| Formula | Space group | Method | Effective mass of electrons [mₑ] |
|---|---|---|---|
| BaErF₅ | C2/c | DFT (r2SCAN) | 0.71 |
| RbNa₂BN₂ | I4/mmm | DFT (r2SCAN) | 0.41 |
| Li₂AgPuBr₈ | P-1 | r²SCAN+rVV10 | 1.30 |
| LaCr₂CmO₆ | Pmc2₁ | r²SCAN+U | 1.20 |
| C10H11CdNO8 | P-1 | r²SCAN+rVV10 | 4.90 |
| CsCmO₂ | P6₃/mmc | DFT (r2SCAN) | 0.52 |
| Rb₃CeSc₂S₆ | C2/m | r²SCAN+rVV10 | 0.82 |
| C₄H₆O₂S₄ | P-1 | r²SCAN+rVV10 | 4.30 |
| KErMgCl₆ | P-31c | r²SCAN+rVV10 | 2.70 |
| CaPtNpO6 | P-31c | DFT (r2SCAN) | 5.60 |
| Ca₂FeVO₆ | P2₁/c | r²SCAN+U | 2.40 |
| MgV3I8 | C2/m | r²SCAN+U+rVV10 | 3.70 |
| C4H9Br2NO2Pb2 | P-1 | r²SCAN+rVV10 | 1.40 |
| Ba₂SiO₄ (dibarium silicate) | P2₁/m | DFT (r2SCAN) | 0.49 |
| Mn₂Ge₂O₇ | C2/m | r²SCAN+U | 4.30 |
| Tl₂TcI₂Br₄ | C2/m | r²SCAN+rVV10 | 1.80 |
| Li2AgVSe4 | I-4 | DFT (r2SCAN) | 1.20 |
| C₁₀H₁₆Cl₅Cu₃N₄Se₂ | C2/c | r²SCAN+rVV10 | 0.89 |
| C₈H₁₂O₂S | P2₁ | r²SCAN+rVV10 | 4.50 |
| BaSrPdF₆ | Aea2 | DFT (r2SCAN) | 34.00 |
| Tl₂SrNpS₄ | P2/m | r²SCAN+rVV10 | 3.70 |
| Ba₃CaGe₂O₈ | P-3m1 | DFT (r2SCAN) | 0.43 |
| Cs2EuI4 | I4/mmm | r²SCAN+rVV10 | 0.50 |
| CsGaAsH | P3m1 | r²SCAN+rVV10 | 0.11 |